MgScNiCu (F-43m), Hf substituting for Sc, 1 in 8
functional: DFT (PBEsol)
substitution energy: 0.05 eV

Mg4As3 (I-43d), Pb_{Mg}, 1 in 16
functional: PET-OMat-S (machine-learned potential)
substitution energy: 1.50 eV

MoPtNi2 (I4/mmm), (100) slab, 9.3 Å film
functional: DFT (r2SCAN)
work function: 4.89 eV

Pd2AgSn (Fm-3m)
functional: DFT-LDA
formation energy from the elements: -0.41 eV atom⁻¹

Y3IrRhPtZn3 (P3), Rh_{i}^0, 27-atom cell
functional: DFT (PBEsol)
density of states N(E) averaged over approximately E_F ± 0.4 eV: 0.509 states/eV per atom

Fe2CoPd3 (P4/mmm), (110) slab, 5.6 Å film
functional: hybrid DFT (HSE06)
remark: doubtful: the cells may be in different spin or electronic states, so their differences needn't come from the stated change
density of states N(E) averaged over approximately E_F ± 0.2 eV: 0.249 states/eV per atom
spin polarization ratio near the Fermi energy: -11.53 %
maximum atom-resolved spin moment: 3.550 Bohr magnetons

CsBr3 (cesium tribromide) (Pnma), (010) slab, 16.4 Å film
functional: r²SCAN+rVV10
γ_surf: 0.15 J/m2

KHS (Cmcm), (100) surface, 7.0 Å film
functional: mTASK
ionization potential: 4.50 eV

Ta5Nb2 (I4/mmm)
functional: hybrid DFT (HSE06)
remark: doubtful: it includes the strain energy of another functional's geometry
formation energy from the elements: -0.01 eV atom⁻¹

LiSr2RuO6 (P21/c), Na substituting for Sr, 1 in 8
functional: r²SCAN+D3(BJ)
density of states N(E) averaged over approximately E_F ± 0.4 eV: 0.341 states/eV per atom
spin polarization ratio near the Fermi energy: 58.55 %
M_tot per cell: 2.917 Bohr magnetons
maximum atom-resolved spin moment: 0.455 Bohr magnetons

Sc2Se (Pnma), (100) slab, 7.2 Å film
functional: DFT (PBEsol)
γ_surf: 1.02 J/m2

CaZnTeO5 (C2/c)
functional: DFT (r2SCAN)
theoretical largest gap near E_F: 2.646 eV
theoretical energy gap between occupied and unoccupied states: 2.646 eV